Computed values

DFT-LDA predicts that cubic potassium niobate (+1.2% [111] uniaxial strain) has a lowest Γ-point phonon frequency excluding acoustic modes (imaginary reported as negative) of -132.4 cm^-1.

DFT (PBEsol) predicts that ordered Ta₀.₅Nb₀.₅N [P-6m2, hexagonal] has a lowest Γ-point phonon frequency excluding acoustic modes (imaginary reported as negative) of 150.3 cm^-1.

GFN1-xTB (tight binding) gives AlGa5N6 [Cm] a lowest Γ-point phonon frequency excluding acoustic modes (imaginary reported as negative) of 96.80 cm^-1.

DFT (PBE) gives layered hexagonal AlN [P63/mmc] a lowest Γ-point phonon frequency excluding acoustic modes (imaginary reported as negative) of 201.6 cm^-1 and a mean electronic dielectric constant ε∞ of 4.663. In the lab, AlN (P63mc) shows an electronic permittivity of 4.6.

PET-MAD-S 1.6 (machine-learned potential) gives MoSi2-type Hf2Cu [I4/mmm] (+2.4% uniaxial strain along [001], other dimensions held) a lowest Γ-point phonon frequency excluding acoustic modes (imaginary reported as negative) of 120.6 cm^-1.

DFT (PBEsol) gives GaAl₃Sb₂As₂ [Pm, monoclinic] (+2% [010] uniaxial strain) a lowest Γ-point phonon frequency excluding acoustic modes (imaginary reported as negative) of 49.17 cm^-1.

DFT (PBE) gives SrZnSi₃ [I4mm, tetragonal] a lowest Γ-point phonon frequency excluding acoustic modes (imaginary reported as negative) of 106.2 cm^-1.

rigid-ion Morse (force field) predicts that anatase titanium dioxide [I4₁/amd, tetragonal] (-1% [001] uniaxial strain) has a lowest Γ-point phonon frequency excluding acoustic modes (imaginary reported as negative) of 259.4 cm^-1.